DFT results

compound & space group & functional & remark & CrFe2Al–CrFe2Ga mixing energy (F-43m endmembers as reference) [meV per atom] \\
\hline
Cr2Fe4AlGa & P-4m2 & TPSS & doubtful: it includes the strain energy of another functional's geometry & 42.27 \\